DFT results

formula	symmetry	system	theory	remark	result
tetragonal Sn₂PtSrSi	I4mm	-	HISS	-	computed band gap 0.00 eV
tetragonal Al₄AsSb₃	I-42m	-	PBEsol	-	reciprocal of the direction-averaged inverse hole effective mass 0.185 m0; arithmetic mean of the Voigt and Reuss shear moduli 31.10 GPa; VRH Young's modulus 79.08 GPa; C11 86.40 GPa; C12 43.27 GPa; C13 43.43 GPa
rhombohedral Co₃Fe	R-3m	-	PBEsol	without LO-TO splitting	highest phonon wavenumber at q = 0 (without LO–TO splitting) 298 cm⁻¹
trigonal AgPt₂B	P-3m1	-	HSE06	without LO-TO splitting	highest phonon wavenumber at q = 0 (without LO–TO splitting) 500 cm⁻¹
orthorhombic CuTi₃B₄	Pmmm	-	PBEsol	-	mean density of states in a window of roughly ±0.2 eV centred on E_F 0.362 states/eV per atom; arithmetic mean of the Voigt and Reuss shear moduli 183.3 GPa; VRH Young's modulus 430.5 GPa; ν (Hill average) 0.174; polycrystalline longitudinal sound velocity 9.331 km s⁻¹; S-wave velocity of the polycrystalline material 5.860 km s⁻¹
orthorhombic Pd₃WTi₂Ge₃	Amm2	-	PET-OMAD-S (machine-learned potential)	-	arithmetic mean of the Voigt and Reuss shear moduli 60.76 GPa; VRH Young's modulus 163.4 GPa; ν (Hill average) 0.345; polycrystalline longitudinal sound velocity 5.069 km s⁻¹; S-wave velocity of the polycrystalline material 2.468 km s⁻¹; elastic-constant Debye temperature T_D 334.0 K
monoclinic CdZn₂HgSSe₃	Cm	-	SevenNet-0 (machine-learned potential)	-	arithmetic mean of the Voigt and Reuss shear moduli 15.55 GPa; VRH Young's modulus 42.24 GPa; maximum phonon frequency at Γ (simulation cell) 243.7 cm⁻¹; mixing energy relative to HgZn₃SSe₃ and HgCd₃SSe₃ in the Cm structure 5.909 meV/atom; ν (Hill average) 0.358; polycrystalline longitudinal sound velocity 3.513 km s⁻¹
tetragonal Tl₃Fe	P4₂/mnm	-	MACE-MPA-0 (machine-learned potential)	-	cell volume per atom 25.5 A^3/atom
beta-AuTi₃	Pm-3n	-	HSE12s+SOC	-	mean density of states in a window of roughly ±0.2 eV centred on E_F 0.676 states/eV per atom
orthorhombic InLuCsF₇	Amm2	-	PBEsol	-	m_e* 0.59 m0
ScInWO6	P-31c	-	r2SCAN+D3(BJ)-ATM	-	computed band gap 3.07 eV
orthorhombic In₃P₂As	Pmn2₁	-	HSE06	-	computed band gap 0.93 eV
hexagonal Al₃P₂As	P6₃mc	-	vdW-DF2	-	formation energy per atom -0.83 eV/atom
2H-tungsten ditelluride	-	biaxially strained by +2.4% in the (0001) plane	r2SCAN+rVV10	without LO-TO splitting	highest phonon wavenumber at q = 0 (without LO–TO splitting) 242 cm⁻¹
hexagonal ZnMg₃O₄	P-6m2	biaxially strained by +1.5% in the (0001) plane	r²SCAN	-	cell volume per atom 11.3 A^3/atom
trigonal Zn₆Cd₂S₅Se₃	P3m1	-	optB88-vdW	-	reciprocal of the direction-averaged inverse hole effective mass 0.409 m0